DFT results

We ran PBEsol on Ca4Cu3AuGa2 in Cm, No. 8 and found that its incompressibility is 60 GPa.